Simulation summary

Q: What does r²SCAN give for the (31-2) facet of Y5GaTe4 [No. 12]?
A: The adsorption energy of whole NH3 in r2SCAN is -1.07 eV.